LiH (space group F-43m), (110) surface | r²SCAN+rVV10 | surface energy: 0.57 J/m²
CuZr2N3 (space group R-3m), (10-14) surface | DFT-r2SCAN | surface energy: 1.32 J/m²
rhombohedral V3Tc3MnRu (space group R3m), (10-10) surface plane | r²SCAN+rVV10 | surface energy: 3.47 J/m²
trigonal sulphur (space group P3121), (21-30) surface plane | r²SCAN+D4 (remark: perhaps lowered by a distortion) | surface energy: 0.11 J/m²
Cs2RbK6P3 (space group Pmmn), (301) surface | DFT-r2SCAN | surface energy: 0.25 J/m²
cubic Cs4SiTe4 (space group P-43m), (431) surface plane | r²SCAN+rVV10 | surface energy: 0.18 J/m²
orthorhombic TaMnFe2OsGe (space group Cmc21), (001) surface plane | r²SCAN+rVV10 | surface energy: 2.62 J/m²
Rb8C2I3Br3 (space group R-3m), (01-15) surface | DFT-r2SCAN | surface energy: 0.17 J/m²
cubic Ti3NbFe8Sn4 (space group Pm-3m), (111) surface plane | DFT-r2SCAN | surface energy: 1.93 J/m²
triclinic Pr2B4O8ICl (space group P1), (001) surface plane, another cut | r²SCAN+rVV10 | surface energy: 0.33 J/m²
rhombohedral Ba2SbI (space group R-3m), (0001) surface plane | DFT-r2SCAN (remark: may be polar) | surface energy: 0.58 J/m²
hexagonal MoRe4C3 (space group P-6m2), (10-14) surface plane | DFT-r2SCAN | surface energy: 3.87 J/m²